Calculated properties

We ran ωB97M-V/SMD//B3LYP-D4 with no outer waters on the aqueous species Ru(C₂H₇NO)(H₂O)₄³⁺ (octahedral, doublet, ligand bound by 1 alcohol OH and 1 amine N, protonated at coordinated alcohol O; ligand, in any protonation state: ethanolamine) and found that its Wiberg bond order from Ru to the ligand's alcohol OH is 0.41, its Wiberg bond order from Ru to the ligand's amine N is 0.51, its lowest Wiberg bond order from Ru to water is 0.28 and its highest Wiberg bond order from Ru to water is 0.41.